At the PBEsol level, the (110) surface of Sc2PtPd (Fm-3m) (6.9 Å film) shows a surface energy γ of 1.4 J m⁻².